First-principles data

ordered Al0.75In0.25N (Pm-3m)
functional: LDA
mean electron effective mass: 0.36 electron masses

smithsonite (ZnCO3) (R-3c), +2.25% equibiaxial strain in (0001)
functional: PBE
mean electron effective mass: 0.65 electron masses

GeSc2Te4, two-dimensional (2D) nanosheet
functional: LDA
mean electron effective mass: 1.33 electron masses

K2AuCl3 (P-3m1)
functional: PBE+D3
mean electron effective mass: 0.58 electron masses

ordered Mg0.5Zn0.5Se (R-3m), under uniaxial strain of +1% in the [0001] direction
functional: PBE
remark: doubtful: the gap is so narrow that the bands may be inverted
mean electron effective mass: 0.21 electron masses

SnO2 (P4_2/nmc)
functional: PBE
mean electron effective mass: 0.15 electron masses
lab value: SnO2 (P42/mnm): electron mass 0.3 m_e (density-of-states)

AlB3N4 (Imm2), at 6 GPa
functional: PBE+D3(BJ)
mean electron effective mass: 0.45 electron masses

Nb2SnO6 (P-3m1)
functional: GLLB-SC
remark: doubtful
mean electron effective mass: 1.66 electron masses

cubic BaZrO3 (Pm-3m)
functional: vdW-DF-cx
mean electron effective mass: 0.48 electron masses

SnO, two-dimensional (2D) nanosheet, uniaxially strained in-plane by +4%, normal to a shortest lattice vector
functional: WC
mean electron effective mass: 0.44 electron masses

beta-Lu2Si2O7, +3% equibiaxial strain in (001)
functional: optB88-vdW
mean electron effective mass: 0.49 electron masses

Ga2Al2P3As (Amm2)
functional: PBEsol+D3(BJ)
remark: doubtful: the result may have an error that comes from the set-up or the analysis
mean electron effective mass: 0.36 electron masses

ordered Cd0.25Zn0.75Te (P3m1), -1.2% equibiaxial strain in (0001)
functional: LDA
mean electron effective mass: 0.07 electron masses

BaPbF4 (R-3m)
functional: PBE
mean electron effective mass: 0.62 electron masses

KTcO4 (I4_1/a), at 3 gigapascals
functional: mBJ
mean electron effective mass: 4.38 electron masses

WMoS4 (Cm)
functional: PBE+D3(BJ)
remark: doubtful
mean electron effective mass: 0.58 electron masses